Calculated properties

Formula, Space group, System, Method, Remark, Result
Ru2Co(11-20) slab, P-6m2, t_film = 5.3 Å, r2SCAN+rVV10, doubtful, density of states within about 0.2 eV of the Fermi level 1.032 states/eV per atom; spin polarisation near the Fermi level -9.80 %; largest spin moment on one atom 2.152 μB
Mg2PdSn2, -, "(101) film, about 9 Å thick (on the ordered crystal's own axes), with Cd for the outermost Mg", optB88-vdW, -, density of states within about 0.2 eV of the Fermi level 0.247 states/eV per atom